Computed values

In-Zn-O in the amorphous phase (In:Zn at. ratio 1:5), O atom (bonded to 2 In and 2 Zn; 3.18 Å from the defect) at an O vacancy (charge +2; the missing O was bonded to 1 In and 3 Zn; nearest metals Zn at 2.4 Å, Zn at 2.5 Å, Zn at 2.7 Å, Zn at 3.1 Å and In at 3.1 Å)
functional: r²SCAN
remark: not checked against measurements; a learned potential made the glass; includes a lasting rearrangement of the glass; without the cell's charged background, about 0.2 eV higher per unit of positive charge; with the core hole its sign may differ
initial-state O 1s binding-energy shift (relative to its element's mean in the defect-free film): 0.48 eV
initial-state O 1s binding-energy shift (relative to the same atom without the defect): 0.26 eV

a-InGaZnO (In:Ga:Zn = 3:2:1), O atom (bonded to 3 In and 1 Ga; 3.06 Å from the defect) at an O vacancy holding one H (charge +1; as H on metal; the missing O was bonded to 1 In, 1 Ga and 2 Zn; nearest metals In at 2.0 Å, Zn at 2.1 Å, Zn at 2.3 Å, Ga at 2.5 Å and In at 3.6 Å)
functional: r²SCAN
remark: not checked against measurements; a learned potential made the glass; includes a lasting rearrangement of the glass; without the cell's charged background, about 0.2 eV higher per unit of positive charge; with the core hole its sign may differ
initial-state O 1s binding-energy shift (relative to its element's mean in the defect-free film): 0.58 eV
initial-state O 1s binding-energy shift (relative to the same atom without the defect): 0.06 eV

amorphous In-Ga oxide (In:Ga = 1:1), O atom (bonded to 3 In and 1 Ga; to 3 In without the defect; 2.24 Å from the defect) at an O vacancy with one H 2.1 Å away (charge -1; as H on metal; the missing O was bonded to 2 In and 1 Ga; the metals nearest to the vacant site are Ga at 1.6 Å, In at 2.0 Å, In at 2.2 Å, In at 3.7 Å and Ga at 3.7 Å)
functional: r²SCAN
remark: not checked against measurements; a learned potential made the glass; it may ionize in a larger cell; metals trap two of the electrons, and in HSE06 such forms are almost never as stable as charge +1; without the cell's charged background, about 0.2 eV higher per unit of positive charge; with the core hole its sign may differ
initial-state O 1s binding-energy shift (relative to its element's mean in the defect-free film): -0.22 eV
initial-state O 1s binding-energy shift (relative to the same atom without the defect): 0.06 eV

amorphous In-Zn oxide (In:Zn = 1:1), O atom (bonded to 1 In and 3 Zn; 2.96 Å from the defect) at an O vacancy (charge +2; the missing O was bonded to 4 In; nearest metals In at 2.3 Å, In at 2.5 Å, In at 2.7 Å, In at 2.8 Å and Zn at 3.1 Å)
functional: r²SCAN
remark: not checked against measurements; a learned potential made the glass; includes a lasting rearrangement of the glass; without the cell's charged background, about 0.2 eV higher per unit of positive charge; with the core hole its sign may differ
initial-state O 1s binding-energy shift (relative to its element's mean in the defect-free film): 0.50 eV
initial-state O 1s binding-energy shift (relative to the same atom without the defect): 0.05 eV